Calculated properties

With ωB97X-D3(BJ), we obtain for gaseous Sb(SH)⁻ (doublet, anion of: (sulfanyl)antimony) a harmonic frequency 1 of 3 (lowest to highest) of 322 cm⁻¹, a harmonic frequency 2 of 3 (lowest to highest) of 678 cm⁻¹ and a harmonic frequency 3 of 3 (lowest to highest) of 2711 cm⁻¹.

With rev-vdW-DF2, we obtain for AlH3 adsorbed on the Al-terminated Al3Ti(110) surface (remark: this method missed its lab check) an adsorption energy E_ads (negative = bound) of -1.94 eV and an energy of formation from Al(s) and H2(g) of -0.56 eV.

With transition-state theory on rev-vdW-DF2//r2SCAN+rVV10, we obtain for the reaction O-H* + MoO2Cl2 → O-MoO2Cl* + HCl at a full inhibitor layer of 2,2,6,6-tetramethyl-3,5-heptanedione (enol) (bound by Hthd + OH* → C11H19O2* + H2O; 1.8 per nm²), less one molecule per cell, on a-Al2O3 with an OH site density of 7.2 sites/nm² (1.11 nm² slab cell, gas phase at 10 Pa) (remark: not checked against measurements; one patch of a glass that a learned potential made; the slab has a lower form; with estimated vibrations) an Arrhenius activation energy referenced to the adsorbed state at 400 °C of 0.66 eV, a common logarithm of the forward reaction rate coefficient (per second, from the adsorbed state) at 400 °C of 8.2, a log10 of the reverse rate constant in s⁻¹ at 400 °C of 10.2, a kB T² d ln k_des/dT for the gaseous product at 400 °C of 0.35 eV, a log10 k in s⁻¹ for the product desorption step at 400 °C of 12.8 and a log10 of the reactive sticking coefficient at 400 °C of 0.0.

With PBE0-D3(BJ)//ωB97X-D3(BJ), we obtain for electron-impact cracking of NiCl2(PH3) gas to NiCl2⁺ + PH3 + 2e⁻ (remark: not checked against measurements; a ground state's spin is unsure) a thermochemical threshold Eth(0 K) of 12.12 eV.

Calculations on Rh_Ga in GaN (gallium nitride) (total magnetic moment 1 μB for q = +1 and 2 μB for q = 0) with DD-r2SCAN (remark: from an extrapolated curve; such barriers missed their lab check, and real ones can be far lower) yield a classical barrier for electron capture at charge state +1 (configuration-coordinate diagram) of 0.86 eV and a height of the crossing point above the initial-state minimum in the configuration coordinate diagram, hole capture at q = 0 of 0.45 eV.

With ωB97M-V//ωB97X-D3(BJ), we obtain for the gas-phase dissociation nPrSH⁺ → C2H5⁺ + CH2SH (parent molecule: 1-propanethiol) (remark: not checked against measurements) a 0 K dissociation energy of 2.40 eV.

Calculations on the reaction Al(CH3)2(Cp)* → Al(CH3)2* + (Cp)* on Al/Ni-terminated NiAl(110) with optB88-vdW//rev-vdW-DF2 (remark: the same calculation in rev-vdW-DF2 missed its lab check; no saddle was found on the path) yield a maximum energy along the proposed reaction path, relative to the adsorbed reactant of 0.01 eV and a highest energy on the proposed pathway, relative to the vapor-phase reactant of -1.10 eV.

Calculations on In migration by the vacancy mechanism in Mo (space group Im-3m) (path: the lowest for long-range travel, on Mo's site, paired with a vacancy of Mo) with RPBE yield an E_mig of 1.50 eV.

With B3LYP-D4/C-PCM, we obtain for the second transition state in the aqueous cleavage of the Si-N bond of Si(NH2)3-N(SiH3)2 (a cluster model of silicon nitride) by HF with HCl (3 further explicit waters, etchant at 1 mol/L, its parts already together, associative path; at this point: 2 H transfers) a Si-N bond distance (bond to the leaving group) of 1.741 Å and an imaginary frequency (absolute value) of 511 cm⁻¹.

Calculations on Fe_Si in zinc-blende Si0.5Ge0.5 (space group F-43m) (atomically ordered alloy, net magnetization 4 μB/cell (q = 0), 5 μB/cell (q = -1)) with DD-r2SCAN (remark: the spin is unsure; from an extrapolated curve; such barriers missed their lab check, and real ones can be far lower) yield a classical barrier for electron capture at charge state 0 (configuration-coordinate diagram) of 2.17 eV and a height of the crossing point above the initial-state minimum in the configuration coordinate diagram, hole capture at q = -1 of 0.39 eV.

Calculations on the reaction Mg-O-H* + HfCl4 → Mg-O-HfCl3* + HCl (next cycle's ligand exchange; following O-H* + MgCp2 → O-Mg(C5H5)* + CpH and then O-Mg(C5H5)* + H2O → O-Mg(OH)* + CpH; the grafted Mg is bonded to two O and one OH of the surface) on α-cristobalite SiO2(101) terminated by 4.9 non-geminal single silanol groups per nm² (cell cross-section 1.63 nm² parallel to the surface) with r2SCAN+rVV10 (remark: other bonds change too; the reference surface relaxed to a lower form) yield a Bader net atomic charge on the reacting O atom, transition state of -1.31 e, a Bader net atomic charge on the reacting H atom, transition state of 0.36 e, a Bader net atomic charge on the reacting Hf atom, transition state of 2.44 e and a Bader net atomic charge on the reacting Cl atom, transition state of -0.40 e.

With RPBE//r2SCAN+rVV10, we obtain for the reaction Cl* + H* → HCl(g) (recombinative desorption; both atoms leave one Si atom) with both atoms from the first of two neighbouring top atoms that aren't dimerised (SiH-Cl and SiH-H) on otherwise H-covered Si (001)-2×1 surface with +1.5% in-plane lattice strain (cell cross-section 2.44 nm² parallel to the surface) (remark: r2SCAN+rVV10 missed its lab check on barriers) a forward activation energy of 2.36 eV and an activation energy of the reverse reaction starting from the adsorbed products of 0.48 eV.